First-principles data

According to r2SCAN with spin–orbit coupling, PtBr (R-3m) has a valence spin splitting of 0.00 meV, a valence spin splitting coefficient α of 0.00 eV Å, a conduction spin splitting of 0.00 meV and a conduction spin splitting coefficient α of 0.00 eV Å.

According to r2SCAN with spin–orbit coupling, Tl2SnSeS (P21/m) has a valence spin splitting of 0.00 meV, a valence spin splitting coefficient α of 0.00 eV Å, a conduction spin splitting of 0.00 meV and a conduction spin splitting coefficient α of 0.00 eV Å.

At the r2SCAN with spin–orbit coupling level, Rb3BeH5 (I4/mcm) shows a valence spin splitting of 0.00 meV, a valence spin splitting coefficient α of 0.00 eV Å, a conduction spin splitting of 0.00 meV and a conduction spin splitting coefficient α of 0.00 eV Å.

According to r2SCAN with spin–orbit coupling, C15H18O2 (P-1) has a valence spin splitting of 0.00 meV, a valence spin splitting coefficient α of 0.00 eV Å, a conduction spin splitting of 0.00 meV and a conduction spin splitting coefficient α of 0.00 eV Å.

According to r2SCAN with spin–orbit coupling, Cs2KScBr6 (Fm-3m) has a valence spin splitting of 0.00 meV, a valence spin splitting coefficient α of 0.00 eV Å, a conduction spin splitting of 0.00 meV and a conduction spin splitting coefficient α of 0.00 eV Å.

At the r2SCAN with spin–orbit coupling level, ordered Hg0.25Zn0.75Te (Pmn21) shows a valence spin splitting of 0.00 meV, a valence spin splitting coefficient α of 0.08 eV Å, a conduction spin splitting of 0.00 meV and a conduction spin splitting coefficient α of 0.21 eV Å.

According to r2SCAN with spin–orbit coupling, Sr5W3O14 (Cc) has a valence spin splitting of 0.00 meV, a conduction spin splitting of 22 meV and a conduction spin splitting coefficient α of 0.23 eV Å.

According to r2SCAN with spin–orbit coupling, AuO (P21/c) has a valence spin splitting of 0.00 meV, a valence spin splitting coefficient α of 0.00 eV Å, a conduction spin splitting of 0.00 meV and a conduction spin splitting coefficient α of 0.00 eV Å.

According to r2SCAN with spin–orbit coupling, Na4CaSi2Te6 (C2) has a valence spin splitting of 22 meV, a valence spin splitting coefficient α of 0.17 eV Å and a conduction spin splitting of 27 meV.

According to r2SCAN with spin–orbit coupling, C16H15FN4O (P-1) has a valence spin splitting of 0.00 meV, a valence spin splitting coefficient α of 0.00 eV Å, a conduction spin splitting of 0.00 meV and a conduction spin splitting coefficient α of 0.00 eV Å.

At the r2SCAN with spin–orbit coupling level, Y3BiS6 (R-3) shows a valence spin splitting of 0.00 meV, a valence spin splitting coefficient α of 0.00 eV Å, a conduction spin splitting of 0.00 meV and a conduction spin splitting coefficient α of 0.00 eV Å.

According to r2SCAN with spin–orbit coupling, Sb2(SO4)3 (R-3) has a valence spin splitting of 0.00 meV, a valence spin splitting coefficient α of 0.00 eV Å, a conduction spin splitting of 0.00 meV and a conduction spin splitting coefficient α of 0.00 eV Å.

According to r2SCAN with spin–orbit coupling, Ce3GeO8 (I-42m) has a valence spin splitting of 21 meV and a conduction spin splitting of 47 meV.

At the r2SCAN with spin–orbit coupling level, Al2TiO5 (Cmc21) shows a valence spin splitting of 0.00 meV and a conduction spin splitting of 0.00 meV.

According to r2SCAN with spin–orbit coupling, Rb2Hg3Te4 (Pbcn) has a valence spin splitting of 0.00 meV, a valence spin splitting coefficient α of 0.00 eV Å, a conduction spin splitting of 0.00 meV and a conduction spin splitting coefficient α of 0.00 eV Å.

According to r2SCAN with spin–orbit coupling, C18H24O2 (P-1) has a valence spin splitting of 0.00 meV, a valence spin splitting coefficient α of 0.00 eV Å, a conduction spin splitting of 0.00 meV and a conduction spin splitting coefficient α of 0.00 eV Å.

According to r2SCAN with spin–orbit coupling, C9H17NO3 (P-1) has a valence spin splitting of 0.00 meV, a valence spin splitting coefficient α of 0.00 eV Å, a conduction spin splitting of 0.00 meV and a conduction spin splitting coefficient α of 0.00 eV Å.

At the r2SCAN with spin–orbit coupling level, C6H6N4S4 (C2/c) shows a valence spin splitting of 0.00 meV, a valence spin splitting coefficient α of 0.00 eV Å, a conduction spin splitting of 0.00 meV and a conduction spin splitting coefficient α of 0.00 eV Å.

At the r2SCAN with spin–orbit coupling level, ordered In2.5Ga0.5F4 (I-4) shows a valence spin splitting of 5 meV and a conduction spin splitting of 0.00 meV.

At the r2SCAN with spin–orbit coupling level, CaGa2As2 (R-3m) shows a valence spin splitting of 0.00 meV, a valence spin splitting coefficient α of 0.00 eV Å, a conduction spin splitting of 0.00 meV and a conduction spin splitting coefficient α of 0.00 eV Å.

According to r2SCAN with spin–orbit coupling, Hf3SnO8 (P2) has a valence spin splitting of 0.00 meV, a conduction spin splitting of 6 meV and a conduction spin splitting coefficient α of 0.13 eV Å.

At the r2SCAN with spin–orbit coupling level, AgMo2SbO8 (I-4) shows a valence spin splitting of 100 meV and a conduction spin splitting of 42 meV.

At the r2SCAN with spin–orbit coupling level, C12H16N2O4Se (C2) shows a valence spin splitting of 0.00 meV and a conduction spin splitting of 0.00 meV.

At the r2SCAN with spin–orbit coupling level, C13H11NO5 (P-1) shows a valence spin splitting of 0.00 meV, a valence spin splitting coefficient α of 0.00 eV Å, a conduction spin splitting of 0.00 meV and a conduction spin splitting coefficient α of 0.00 eV Å.